DFT results

| Formula | Space group | Functional | Average net Bader charge per Pb atom [e] | Average net Bader charge per Ce atom [e] | Average net Bader charge per Br atom [e] |
|---|---|---|---|---|---|
| CePbBr$_6$ | No. 148 | r²SCAN+rVV10 | 1.24 | 2.05 | -0.55 |